## Ru₂SiZn (space group P4/mmm), (110)-oriented surface, 8.2 Å thin film
RPBE results
average DOS within approximately ±0.2 eV of the Fermi level: 1.028 states/eV per atom

## BMn₂ (space group I4/mcm), (101)-oriented surface, 8.0 Å thin film
r2SCAN meta-GGA results
remark: doubtful
average DOS within approximately ±0.2 eV of the Fermi level: 1.189 states/eV per atom

## 3R-NbS₂, sheet, 1 ML
rev-vdW-DF2 results
average DOS within approximately ±0.2 eV of the Fermi level: 0.886 states/eV per atom

## CSi (space group P6₃/mmc), (101̄0)-oriented surface, 7.4 Å thin film
DFT (PBE) results
average DOS within approximately ±0.2 eV of the Fermi level: 0.411 states/eV per atom

## LiC6 (space group P6/mmm), (10-10) surface, 11.2 Å film
PBE+D3 results
average DOS within approximately ±0.2 eV of the Fermi level: 0.281 states/eV per atom

## Al2Cu (space group P2/m), (001) surface, 19.7 Å film
r2SCAN meta-GGA results
average DOS within approximately ±0.2 eV of the Fermi level: 0.314 states/eV per atom

## θ-TaN (space group P-6m2), (11-20) surface, 5.9 Å film
optB86b-vdW results
average DOS within approximately ±0.2 eV of the Fermi level: 0.564 states/eV per atom

## PdAg3 (space group I4/mmm), (100) surface, 8.2 Å film
DFT (PBE) results
average DOS within approximately ±0.2 eV of the Fermi level: 0.288 states/eV per atom